We ran ωB97X-D3(BJ) on gaseous GeMe2(OMe)2⁺ (doublet, cation of: dimethoxydimethylgermane) and found that its bond angle ∠(O–Ge–O) is 100 degrees.